First-principles data

1. amorphous SiO2 with 4.1 OH/nm², reaction [C4H12NSi]* + Ru(chd)(CO)3 → [C4H12NSi]Ru(chd)(CO)2* + CO (Ru(chd)(CO)3 = tricarbonyl(1,3-cyclohexadiene)ruthenium) at a full inhibitor layer of bis(dimethylamino)dimethylsilane (bound by SiMe2(NMe2)2 + H* → SiC4H12N* + C2H7N; 2.1 per nm²), less one molecule per cell,, A = 1.45 nm² per cell: HSE06-D3(BJ)//r2SCAN+rVV10 (remark: not checked against measurements; an unconfirmed saddle; one patch of a glass that a learned potential made; the reference layer relaxed to a lower form; the slab has a lower form) apparent activation energy relative to the separated reactants 1.34 eV, reaction barrier from the adsorbed state 2.09 eV